Simulation summary

orthorhombic GaAlAs2 in Pna21, no. 33, carriers: holes, level: amset, length: 16, thickness: 5, oxide: 1, gates: 2, supply: 0.7, off: -8 | r2SCAN meta-GGA | SS of the p-type device: 68 mV per decade | DIBL (p-type device): 43 mV/V | hole mobility μh in the channel direction: 262 cm2/V·s | polar optical phonon scattering rate of holes in the channel: 14.9 per ps
rhombohedral Sr2Mg3Se5 in R-3m, no. 166, carriers: holes, level: amset, length: 16, thickness: 5, oxide: 1, gates: 2, supply: 0.7, off: -8 | r2SCAN meta-GGA | SS of the p-type device: 71 mV per decade | DIBL (p-type device): 59 mV/V | hole mobility μh in the channel direction: 35.4 cm2/V·s | polar optical phonon scattering rate of holes in the channel: 141.2 per ps